{"formula": "zircon-type hafnium(IV) silicate", "case": "Ge incorporated on the Hf sublattice (GeHf), q = -1, S = 1/2, approximately C_2v symmetry", "xc": "PBEsol on HSE06 geometries", "remark": "this charge is never the stable one", "sum of Ge atomic spin populations [electrons]": 0.41, "sum of Hf atomic spin populations [electrons]": 0.01, "sum of O atomic spin populations [electrons]": 0.55, "sum of Si atomic spin populations [electrons]": 0.03}
{"formula": "alpha-quartz GeO2", "sg": "P3121", "case": "vacancy of O next to a vacancy of O, charge +1, spin 1/2, about C1 symmetry", "xc": "DD-PBE0 on HSE06 geometries", "remark": "this charge is never the stable one", "sum of Ge atomic spin populations [electrons]": 0.71, "sum of O atomic spin populations [electrons]": 0.29}
{"formula": "elemental silicon", "case": "Ge-Zn pair (GeSi–ZnSi), q = -1, S = 1/2, approximate Cs symmetry", "xc": "r2SCAN on HSE06 geometries", "remark": "sensitive to the k-mesh", "sum of Ge atomic spin populations [electrons]": 0.27, "sum of Si atomic spin populations [electrons]": 0.62, "sum of Zn atomic spin populations [electrons]": 0.11}
{"formula": "zinc-blende GeSi", "case": "P-H pair (P_{Si}–H_{i}), ordered alloy phase, charge state q = +1, electron spin 1/2, C_3v-like geometry", "xc": "DD-PBE0 on HSE06 geometries", "remark": "this charge is never the stable one", "sum of Ge atomic spin populations [electrons]": 0.46, "sum of H atomic spin populations [electrons]": 0.13, "sum of P atomic spin populations [electrons]": 0.18, "sum of Si atomic spin populations [electrons]": 0.23}
{"formula": "orthorhombic disilicon dinitride oxide", "sg": "Cmc21", "case": "Ge incorporated on the Si sublattice (GeSi), spin-1/2 center with charge -1 and roughly C1 symmetry", "xc": "r2SCAN on HSE06 geometries", "remark": "this charge is never the stable one", "sum of Ge atomic spin populations [electrons]": 0.42, "sum of N atomic spin populations [electrons]": 0.30, "sum of O atomic spin populations [electrons]": 0.22, "sum of Si atomic spin populations [electrons]": 0.05}